DFT results

r²SCAN gives BaLa₂O₄(111) (Fd3̄m) (remark: perhaps lowered by a distortion) a surface energy of 0.87 J/m2.